## cubic BAs, substitutional Mo impurity at the B site, q = -1
GGA-PBEsol results
remark: from a small supercell, whose images affect the defect strongly
separation between the molybdenum atom and each of its 4 nearest arsenic atoms: 2.31 angstrom
longitudinal force constant Φ$_L$(Mo–As) for the 4 As atoms nearest to Mo: 17.2 eV/Å²

## missing O atom with H added, near the boundary of amorphous SiO$_2$ on amorphous InGaZnO$_4$ (model 2), within non-crystalline SiO$_2$, 5.7 Å from interface no. 2
HSE results
remark: one site in one model; shallow levels aren't counted; the passivant doesn't stay bonded at the defect; its depth differs with its charge
thermodynamically stable charge state with E$_F$ at the valence band maximum of amorphous InGaZnO$_4$: 3 e
q at E$_F$ = E$_{CBM}$ of amorphous InGaZnO$_4$: 1 e

## decomposition of surface-bound C$_2$H$_6$ to 2 surface-bound CH$_3$ fragments on the Rh(111) facet
RPBE//rev-vdW-DF2 results
remark: not checked against measurements
reaction energy relative to isolated adsorbed species, without coadsorbate interactions: 0.87 eV

## hydroxylated alpha-Al$_2$O$_3$ (0001) carrying 15.3 × 10¹⁴ bridging OH/cm², band of the torsion of CH3 bonded to Si (3 modes per cell) at the reacting site after the step O-H* + SiMe2(NMe2)2 → O-SiMe2(NMe2)* + HNMe2, 1.4 nm² surface cell
r2SCAN+rVV10 results
remark: the product may have lower forms; less sure, as it couples to atoms that were held
relative weight of the specified vibration in the band: 40 %

## intermetallic Hf$_5$NiSn$_3$ (#193), relaxed using the r2SCAN functional
HSE06 + Boltzmann transport with a constant mean free path results
remark: the same calculation in r2SCAN missed its lab check; a component's sign depends on the scattering that is assumed; so anisotropic that a polycrystal's value can lie far from the mean
ordinary Hall coefficient for B ∥ a and ω$_{cτ}$ ≪ 1 at 295 K (R$_H$ < 0 for electrons): -0.185 ×10⁻¹⁰ m³/C
initial slope dρ_H/dB of the ordinary Hall resistivity at 295 K for B ∥ c (negative if electron-like): -2.27 ×10⁻¹⁰ m³/C
direction-averaged initial slope dρ_H/dB of the ordinary Hall resistivity at 295 K (negative if electron-like): -0.878 ×10⁻¹⁰ m³/C

## gaseous ReCp(vtms)(CO)2, vtms: vinyltrimethylsilane
PBE0-D3(BJ) results
dipole moment μ: 3.97 D
HOMO energy level: -6.16 eV
theoretical E$_{LUMO}$ − E$_{HOMO}$: 5.61 eV
E$_{ZPE}$: 679.0 kJ/mol
standard molar entropy at 298 K: 593 J/(mol K)
strongest IR band position (harmonic): 2017 cm-1

## an O vacancy in amorphous In-Ga oxide (In:Ga = 3:1), Fermi level at the conduction band minimum, against ½O2
HISS results
remark: a learned potential made the glass; not checked against measurements
sample-to-sample standard deviation of the lowest-energy-site formation energy, charge state +2: 0.28 eV
sample-to-sample standard deviation of the lowest-energy-site formation energy, charge state 0: 0.13 eV

## gas-phase dissociative ionization e⁻ + VO(OMe)3 → V(OMe)3⁺ + O + 2 e⁻
B2GP-PLYP-D3(BJ)//ωB97X-D3(BJ) results
remark: not checked against measurements
reaction threshold energy from thermochemistry at 0 K: 13.20 eV